Relaxed structures from a DFT study of an Al vacancy near the interface of Al2O3 on Al0.25Ga0.75N(0001)

They can include metastable forms and reference structures, such as a clean host or a free molecule. Learned potentials proposed many of the starting structures, and made any amorphous part.

A periodic cell (Al141Ga112H8N150O158, charge -2, net moment 1 μB), relaxed in HSE06:
569
Lattice="11.037 11.47 0 -11.92 11.47 0 -0.3357 -0.4538 23.5157" pbc="T T T"
N -8.43 12.357 0.007
N 3.046 12.356 0.017
N -6.345 14.651 0.034
N 5.129 14.65 0.037
N 2.527 4 0.108
N -0.532 4.798 0.101
N -3.641 5.497 0.063
N 0.799 10.094 0.063
N 8.277 13.87 0.144
N 2.084 15.469 0.124
N -0.972 16.267 0.121
N -4.079 16.967 0.071
N 0.356 21.562 0.058
N 0.354 1.684 0.186
N 4.709 6.294 0.2
N -4.56 8.594 0.188
N 6.917 8.596 0.185
N -7.531 9.329 0.25
N -0.088 13.154 0.207
N -3.199 13.87 0.156
N 4.266 17.761 0.207
N 1.734 7.088 0.272
N -1.44 7.848 0.317
N 3.947 9.332 0.257
N -2.366 10.922 0.326
N 9.111 10.923 0.319
N -5.386 11.634 0.316
N 6.087 11.635 0.313
N 1.292 18.552 0.282
N -1.882 19.316 0.323
Ga -1.004 3.009 0.742
Al -6.749 12.93 0.725
Al 4.728 12.93 0.731
Ga 1.738 13.649 0.73
Ga -9.741 13.651 0.72
Ga -4.577 15.19 0.692
Ga 6.903 15.191 0.686
Ga 1.219 5.259 0.793
Ga -1.91 6.002 0.802
Ga -4.942 6.764 0.785
Al 3.483 7.575 0.848
Ga -8.914 10.626 0.754
Ga 2.563 10.624 0.763
Ga -0.525 11.34 0.811
Ga -1.448 14.478 0.759
Ga -7.604 15.936 0.763
Ga 3.876 15.936 0.772
Ga 0.778 16.727 0.811
Ga -2.352 17.474 0.814
Ga -5.386 18.236 0.784
Ga -0.967 22.816 0.804
Ga 0.352 8.352 0.852
Ga -2.813 9.092 0.9
Ga 8.664 9.096 0.897
Al -5.816 9.837 0.864
Al 5.662 9.838 0.866
Al -3.64 12.189 0.884
Al 7.835 12.19 0.872
Al 3.043 19.046 0.851
Ga -0.089 19.825 0.852
N -0.97 2.974 2.685
N 4.314 4.494 2.714
N 1.235 5.31 2.734
N -1.877 6.018 2.749
N -4.961 6.799 2.737
N 6.517 6.802 2.735
N 3.393 7.563 2.731
N -5.823 9.892 2.746
N 5.653 9.892 2.748
N -8.93 10.668 2.705
N 2.545 10.67 2.722
N 10.943 11.375 2.741
N 7.787 12.151 2.742
N -6.75 12.867 2.662
N 4.721 12.866 2.671
N -9.769 13.642 2.682
N 1.706 13.641 2.703
N -1.411 14.443 2.71
N -4.529 15.199 2.688
N 6.945 15.201 2.674
N 3.867 15.962 2.728
N 2.952 19.032 2.735
N 0.387 8.309 2.79
N -2.759 9.091 2.813
N 8.718 9.091 2.809
N -0.535 11.372 2.752
N -3.682 12.154 2.759
N 0.792 16.774 2.761
N -2.314 17.488 2.766
N -0.054 19.777 2.789
Ga 2.542 3.981 3.338
Al -5.424 11.656 3.34
Al 6.056 11.656 3.34
Al -8.482 12.403 3.332
Al 2.996 12.402 3.34
Ga 8.286 13.947 3.34
Ga -6.293 14.665 3.325
Ga 5.194 14.667 3.326
Ga 0.362 1.711 3.355
Ga -0.532 4.752 3.369
Ga -3.648 5.5 3.364
Ga 4.745 6.282 3.357
Al 1.676 7.043 3.375
Ga -1.416 7.803 3.388
Ga -4.53 8.579 3.409
Ga 6.948 8.582 3.409
Ga -7.616 9.371 3.35
Ga 3.862 9.365 3.352
Ga 0.803 10.114 3.402
Ga -2.321 10.889 3.396
Ga 9.153 10.896 3.383
Ga -0.083 13.169 3.359
Ga -3.194 13.948 3.357
Ga 2.103 15.448 3.35
Ga -0.977 16.221 3.385
Ga -4.097 16.976 3.362
Ga 4.307 17.755 3.358
Al 1.236 18.519 3.379
Ga -1.857 19.283 3.387
Ga 0.366 21.591 3.387
N -5.396 11.647 5.235
N 6.071 11.65 5.238
N -8.506 12.354 5.224
N 0.31 1.738 5.296
N -2.718 2.47 5.271
N 2.541 3.993 5.263
N -0.548 4.723 5.301
N -3.668 5.54 5.312
N -6.686 6.313 5.312
N 4.792 6.319 5.308
N 1.662 7.04 5.269
N -1.446 7.839 5.332
N -7.638 9.384 5.296
N 3.835 9.388 5.3
N -10.65 10.129 5.322
N 0.822 10.128 5.344
N -2.307 10.839 5.345
N 9.161 10.845 5.325
N 2.956 12.368 5.256
N -0.135 13.194 5.315
N -3.142 13.949 5.313
N -6.282 14.686 5.277
N 5.196 14.686 5.278
N 2.096 15.448 5.299
N -0.998 16.181 5.343
N -4.113 17.018 5.313
N 1.221 18.508 5.275
N -1.887 19.316 5.336
N -4.49 8.559 5.356
N 6.986 8.566 5.356
Ga -0.087 -0.045 5.908
Ga -4.055 3.724 5.933
Ga 4.3 4.503 5.901
Ga -1.866 6.012 5.938
Al -4.945 6.8 5.915
Al 6.523 6.81 5.913
Ga -8.05 7.584 5.92
Ga 3.421 7.578 5.92
Ga 0.345 8.321 5.941
Al -2.743 9.083 5.935
Al 8.733 9.1 5.936
Ga -5.846 9.87 5.914
Ga 5.627 9.872 5.917
Al -8.927 10.641 5.92
Al 2.547 10.631 5.926
Ga -3.639 12.15 5.926
Ga 7.844 12.164 5.923
Ga -6.758 12.896 5.909
Ga 4.731 12.903 5.903
Ga 1.651 13.664 5.948
Al -1.422 14.431 5.948
Ga -4.517 15.205 5.921
Ga 3.877 15.976 5.896
Ga -2.321 17.504 5.926
Ga -0.093 19.812 5.94
Ga 2.102 2.201 5.986
Al -0.994 2.975 5.967
Ga 1.217 5.242 5.95
Ga -0.533 11.388 5.965
Ga 0.777 16.728 5.953
N -1.175 3.059 7.753
N 4.294 4.532 7.835
N -4.948 6.807 7.801
N 6.535 6.818 7.799
N -2.725 9.11 7.829
N 8.74 9.102 7.832
N -8.899 10.598 7.819
N 2.563 10.609 7.827
N -6.704 12.897 7.849
N -9.639 13.747 7.833
N 3.807 15.972 7.835
N -1.012 22.602 7.812
N -4.102 3.705 7.879
N 1.252 5.229 7.917
N -1.865 6.045 7.87
N -8.044 7.621 7.872
N 3.426 7.628 7.873
N 0.35 8.319 7.89
N -5.883 9.872 7.86
N 5.576 9.878 7.864
N -0.493 11.422 7.921
N -3.616 12.178 7.882
N 7.819 12.183 7.881
N 4.7 12.918 7.854
N 1.611 13.699 7.926
N -1.421 14.38 7.859
N -4.48 15.176 7.871
N 0.803 16.694 7.928
N -2.304 17.49 7.866
N -0.087 19.773 7.888
Ga -6.718 6.298 8.417
Ga 4.758 6.306 8.417
Ga -4.514 8.614 8.438
Ga 6.954 8.622 8.441
Ga -6.309 14.701 8.428
Ga 5.163 14.711 8.447
Al -2.721 2.474 8.455
Al 2.571 3.943 8.462
Ga -0.582 4.656 8.485
Ga -3.626 5.512 8.461
Ga 1.67 7.03 8.508
Ga -1.422 7.793 8.507
Al -7.613 9.383 8.466
Al 3.85 9.375 8.471
Ga 0.81 10.089 8.537
Ga -2.278 10.889 8.498
Ga 9.146 10.912 8.535
Ga -5.4 11.658 8.501
Ga 6.049 11.67 8.502
Ga -8.531 12.419 8.486
Ga 2.948 12.39 8.511
Al -0.115 13.162 8.542
Al -3.174 13.924 8.456
Al 2.121 15.442 8.482
Ga -1.019 16.195 8.505
Ga -4.084 16.998 8.464
Ga 1.241 18.518 8.51
Ga -1.864 19.277 8.506
Ga -10.621 10.079 8.567
N -6.713 6.278 10.34
N 4.762 6.275 10.341
N -3.142 13.945 10.34
N -2.725 2.46 10.356
N 2.643 3.97 10.393
N -3.674 5.535 10.42
N -4.54 8.699 10.375
N 6.93 8.692 10.377
N -7.621 9.411 10.365
N 3.845 9.406 10.371
N -2.259 10.886 10.447
N -6.316 14.74 10.374
N 5.148 14.741 10.388
N 2.203 15.45 10.395
N -4.111 17.01 10.415
N -0.618 4.687 10.475
N 1.683 7.01 10.493
N -1.421 7.762 10.458
N -10.626 10.038 10.516
N 0.849 10.041 10.506
N 9.2 10.879 10.464
N -5.442 11.671 10.466
N 6.003 11.67 10.463
N -8.531 12.35 10.469
N 2.92 12.359 10.484
N -0.14 13.155 10.496
N -1.048 16.172 10.479
N 1.25 18.495 10.486
N -1.86 19.232 10.456
N 0.282 1.643 10.837
Ga -4.074 3.71 10.918
Ga 1.212 5.162 10.892
Ga -4.521 15.188 10.907
Ga 0.788 16.672 10.894
Ga 2.039 2.187 10.997
Al -1.012 2.893 11.039
Al 4.362 4.547 10.979
Ga -4.972 6.866 10.957
Ga 6.493 6.862 10.954
Ga -7.985 7.602 10.968
Ga 3.481 7.583 10.971
Ga -2.73 9.107 10.991
Ga 8.742 9.111 11.001
Al -5.886 9.911 10.992
Al 5.587 9.903 10.984
Ga -6.797 12.978 11.012
Ga 4.68 12.982 11.026
Al -1.465 14.406 11.041
Al 3.937 16.034 10.991
Ga 0.337 8.243 11.142
Al -8.925 10.611 11.104
Al 2.551 10.597 11.111
Ga -3.634 12.161 11.054
Ga 7.834 12.162 11.067
Ga 1.642 13.699 11.063
Ga -0.103 19.735 11.149
Ga -1.935 5.992 11.161
Ga -11.977 11.32 11.216
Ga -0.499 11.284 11.18
Ga -2.386 17.487 11.166
H 7.803 12.149 12.609
H -3.577 12.21 12.594
O 1.094 4.958 12.741
O 6.588 7.33 12.726
O -4.895 7.367 12.725
O -6.166 9.92 12.733
O 5.327 9.889 12.728
O -4.564 14.861 12.749
O 0.714 16.449 12.728
O -7.616 7.485 12.777
O 3.863 7.465 12.781
O -2.417 8.984 12.821
O 6.888 14.861 12.767
O -7.192 16.217 12.754
O 4.281 16.233 12.762
O -2.867 20.413 12.827
O -1.111 3.029 12.906
O -8.898 10.782 12.906
O 2.596 10.79 12.912
O -7.115 13.463 12.858
O 4.302 13.492 12.852
O -1.507 14.448 12.871
O 1.966 2.427 13.028
O -2.491 6.141 13.01
O -0.236 10.736 12.994
O 1.442 13.888 12.993
O -2.918 17.58 13.01
O -0.688 22.121 13.018
O 0.23 7.882 13.052
O -0.212 19.325 13.051
Al -3.335 7.674 13.548
Al 0.558 3.432 13.603
Al -6.204 14.854 13.62
Al 5.252 14.859 13.629
Al -3.778 19.105 13.551
Al -6.173 8.311 13.691
Al 5.31 8.275 13.689
Al 0.081 15.013 13.663
Al -2.715 2.889 13.766
Al 3.98 6.021 13.801
Al 0.817 6.358 13.778
Al 4.172 10.723 13.832
Al -7.332 10.757 13.849
Al -3.157 14.327 13.753
Al 3.549 17.519 13.799
Al 0.399 17.835 13.785
Al -0.906 9.202 13.933
Al -1.356 20.643 13.942
Al -8.529 13.601 13.98
Al 2.894 13.624 13.984
Al -10.343 11.122 14.171
Al 1.146 11.154 14.192
O -3.206 12.756 14.627
O 8.256 12.771 14.629
O -0.804 16.846 14.615
O -0.398 5.52 14.695
O 2.394 6.151 14.659
O 1.967 17.635 14.659
Al -2.171 5.746 14.792
O 6.962 8.549 14.754
O -4.528 8.58 14.758
O -6.336 11.851 14.833
O 5.109 11.863 14.814
Al -2.582 17.183 14.792
O -6.384 6.793 14.918
O 5.099 6.765 14.914
O -7.252 9.313 14.87
O 4.24 9.296 14.868
O -7.723 14.976 14.857
O 3.711 14.988 14.855
O 0.459 0.801 15.047
O -1.953 7.648 15.007
O -8.759 12.117 14.989
O 2.666 12.157 15.002
O -2.329 19.073 14.997
O -2.457 3.993 15.079
O 0.758 9.658 15.134
O -1.985 10.206 15.113
O 9.479 10.193 15.119
O 0.012 12.276 15.069
O -5.19 14.378 15.081
O 6.251 14.389 15.097
O -2.872 15.43 15.059
O 0.327 21.11 15.148
Al 9.737 11.917 15.236
Al -1.737 11.922 15.262
O 0.761 3.369 15.371
Al -4.847 12.553 15.439
Al 6.61 12.561 15.427
O 0.396 14.824 15.402
O -4.393 17.318 15.534
O -3.974 5.866 15.556
Al -3.454 9.54 15.828
Al 8.009 9.536 15.83
Al 6.505 7.23 16.002
Al -4.98 7.257 16.007
Al -3.976 4.15 16.196
Al -4.398 15.606 16.186
Al -0.154 4.752 16.324
Al -0.565 16.208 16.331
Al 2.337 6.314 16.433
O -4.174 11.015 16.411
O 7.269 11.003 16.394
Al -7.377 12.21 16.358
Al 4.078 12.214 16.351
Al 1.915 17.805 16.429
Al 0.54 1.94 16.539
Al -7.456 9.024 16.556
Al 4.016 9.01 16.554
Al 0.117 13.4 16.561
Al -7.541 15.316 16.593
Al 3.919 15.318 16.595
O 2.499 8.077 16.732
O -1.162 1.273 16.768
O -8.964 8.085 16.752
Al 0.987 9.11 16.778
O -1.597 12.75 16.789
O -2.174 17.165 16.832
Al 0.551 20.572 16.785
O -1.76 5.719 16.874
Al -1.867 7.49 16.926
O 0.309 17.586 16.902
Al -2.282 18.944 16.912
O 0.763 6.059 16.991
O -3.515 8.2 17.004
O -5.746 12.803 17.042
O 5.713 12.795 17.032
O -3.938 19.645 16.982
O -8.087 13.722 17.139
O 3.381 13.724 17.144
O -6.179 7.945 17.229
O 5.305 7.936 17.22
O -5.967 15.876 17.241
O 5.489 15.878 17.247
O 3.299 5.103 17.29
O -0.67 8.767 17.308
O 3.953 10.647 17.294
O -7.515 10.652 17.308
O 2.835 16.573 17.297
O -1.111 20.235 17.312
O -0.224 3.406 17.551
O -0.643 14.878 17.559
O -2.992 3.695 17.681
O -3.414 15.169 17.674
Al -1.862 2.379 17.94
Al -4.737 11.748 17.931
Al 6.728 11.745 17.916
O -10.415 12.8 17.986
O 1.071 12.795 18.006
Al -2.297 13.85 17.96
O -9.911 9.803 18.368
O 1.573 9.803 18.362
Al -2.407 5.24 18.572
O 8.051 12.563 18.635
Al -2.835 16.713 18.565
O -3.422 12.574 18.657
Al -8.654 13.704 18.81
Al 2.824 13.7 18.819
O -1.754 7.157 18.905
Al -6.418 7.584 18.949
Al 5.066 7.581 18.943
O -2.197 18.584 18.876
Al -1.205 9.185 18.995
Al -1.64 20.674 18.983
O -5.571 10.705 19.09
O 5.904 10.701 19.081
Al -10.4 11.389 19.093
Al 1.078 11.379 19.103
Al -6.026 16.014 19.06
Al 5.442 16.016 19.064
O 2.103 3.59 19.208
Al 2.931 5.216 19.239
O -2.795 10.022 19.228
O 8.684 10.014 19.219
Al -7.393 10.569 19.214
Al 4.085 10.567 19.207
O -0.632 10.909 19.189
O 1.663 15.058 19.222
Al 2.485 16.686 19.247
O -1.075 22.391 19.184
Al 0.271 3.366 19.325
O 4.655 5.919 19.307
O -7.739 8.732 19.276
O 3.745 8.732 19.261
Al -0.163 14.832 19.342
O 4.203 17.391 19.31
O 1.705 6.567 19.392
O 1.246 18.031 19.372
O -0.927 2.06 19.478
O -0.843 4.847 19.504
Al 1.952 8.368 19.535
O -8.527 11.994 19.465
O 2.959 11.991 19.471
O -1.356 13.526 19.489
O -7.135 14.665 19.533
O 4.337 14.666 19.539
O -1.275 16.31 19.502
Al 1.503 19.836 19.531
O -3.957 5.125 19.582
Al -2.07 11.853 19.57
Al 9.403 11.86 19.56
O -4.387 16.586 19.581
Al -0.172 6.575 19.686
Al -4.371 9.599 19.726
Al 7.107 9.601 19.723
Al -0.624 18.041 19.694
O -4.993 8.013 19.813
O 6.49 8.012 19.807
O 0.136 8.433 19.965
O -0.322 19.895 19.959
O -10.34 11.124 21.015
O 1.143 11.125 21.019
O 0.543 3.528 21.207
O 3.05 5.027 21.17
O -7.499 10.531 21.187
O 3.985 10.53 21.19
O -5.209 13.477 21.222
O 6.264 13.475 21.218
O 0.101 14.999 21.224
O 2.6 16.504 21.179
O -9.434 8.59 21.348
O -2.634 11.996 21.295
O 8.836 11.995 21.283
O 2.055 8.597 21.352
O -8.52 13.668 21.421
O 2.955 13.668 21.429
Al -6.7 14.325 21.424
Al 4.775 14.325 21.426
O -6.129 16.15 21.422
O 5.343 16.149 21.423
O -2.553 3.767 21.471
Al -3.897 5.045 21.523
O -0.661 6.29 21.454
O -4.25 9.671 21.498
O 7.228 9.672 21.493
Al -8.743 11.844 21.547
O -2.989 15.235 21.482
Al -4.334 16.513 21.522
O -1.111 17.755 21.459
O -3.467 6.842 21.607
O -6.662 7.555 21.601
O 4.818 7.558 21.598
O -1.461 9.196 21.615
Al 0.476 9.517 21.629
Al 2.739 11.841 21.551
O -3.909 18.311 21.608
O -1.905 20.664 21.616
Al 0.03 20.989 21.629
Al 2.235 3.552 21.744
Al -0.892 4.468 21.701
Al -1.332 15.934 21.721
Al -4.86 7.99 21.761
Al 6.618 7.99 21.758
Al -3.594 13.507 21.778
Al 7.88 13.51 21.769
Al 1.793 15.022 21.757
Al 4.464 5.811 21.85
Al -7.811 8.923 21.901
Al 3.673 8.926 21.91
Al 4.02 17.281 21.857
Al -1.853 7.457 22.006
Al -2.737 10.391 22.024
Al 8.74 10.393 22.018
Al -2.298 18.928 22.014
H 0.014 1.206 22.683
H -0.431 12.679 22.703
H 1.369 6.665 22.769
H -5.691 11.157 22.808
H 5.772 11.158 22.805
H 0.927 18.121 22.78
